Calculated properties

When WC-type MoP(10-10) on cubic Mg2Ge(111) is calculated with r2SCAN+rVV10 with HSE06 band edges (remark: this method failed a lab check: a barrier's change between two metals on one substrate), the electron barrier is 0.413 eV and the hole barrier is 0.00790 eV.
When Y3Si5 on Si(110) is calculated with r2SCAN with HSE06 band edges, the electron barrier is 0.417 eV and the hole barrier is 0.702 eV.
We ran r2SCAN+rVV10 with HSE06 band edges on rhombohedral Ni3S2(10-11) on tetragonal BaWO4(001) (remark: this method failed a lab check: a barrier's change between two metals on one substrate) and found that its electron barrier is 2.09 eV and its hole barrier is 4.13 eV.
When Fm-3m Pb(100) on Pmc21 AlInN2(100) [wurtzite (11-20)] is calculated with r2SCAN+rVV10 with HSE06 band edges (remark: this method failed a lab check: a barrier's change between two metals on one substrate), the electron barrier is 0.829 eV and the hole barrier is 1.69 eV.
When Ta on InAlP2(110) is calculated with r2SCAN with HSE06 band edges (remark: this method failed a lab check: a barrier's change between two contacts on one III–V crystal; this method failed a lab check: a barrier's change between two nitrides or other such compounds on Si or Ge), the electron barrier is 1.09 eV and the hole barrier is 1.14 eV.
When cubic TiN(100) on cubic ScPdSb(100) is calculated with r2SCAN+rVV10 with HSE06 band edges (remark: this method failed a lab check: a barrier's change between two metals on one substrate), the electron barrier is 0.461 eV and the hole barrier is -0.0606 eV.
When Fm-3m Au(100) on I-43m Ca4Al6O13(100) is calculated with r2SCAN+rVV10 with HSE06 band edges (remark: this method failed a lab check: a barrier's change between two metals on one substrate), the electron barrier is 2.69 eV and the hole barrier is 2.91 eV.
We ran r2SCAN+rVV10 with HSE06 band edges on Im-3m Na(110) on R-3m RbDyO2(0001) (remark: this method failed a lab check: a barrier's change between two metals on one substrate; 4f levels left out) and found that its electron barrier is 4.29 eV and its hole barrier is 0.742 eV.